Computed values

- HfO2 in Pca21, La_Hf center, charge 0, spin 1/2, about C1 symmetry, nucleus: Hf with 7 O at 2.02 to 2.25 Å, 2.1 Å from the atom with the most spin, mean of 2 alike: hybrid DFT (HSE06) (remark: a lower, rearranged state exists; the electron may be partly the host's own) net spin on the atom (in its Voronoi cell) -0.012 electrons, net s spin on the atom (in its PAW sphere) -0.001 electrons, net d spin on the atom (in its PAW sphere) -0.011 electrons